Calculated properties

Rb2PdH6 (Fm-3m) by r2SCAN -> lattice constant a 8.526 Å, density 3.037 g/cm³, mean distance to the nearest neighbour 1.946 Å, shortest distance from Pd to its first shell of neighbours 1.629 Å, longest distance from Pd to its first shell of neighbours 1.629 Å
Al2Si2O7 (C2/m, #12) by r2SCAN -> volume 9.8 Å³ per atom
CdZn3Se3Te (P3m1, #156), +1.5% uniaxial strain along [11-20] by Stillinger-Weber (force field) -> energy relative to the unstrained cell 1.510 meV/atom, uniaxial stress, positive in tension 1.271 GPa
Ca4Zn (I4/m, #87), on the lattice of Sr4Zn by HSE06 (remark: without LO-TO splitting) -> highest zone-center phonon frequency 120 cm⁻¹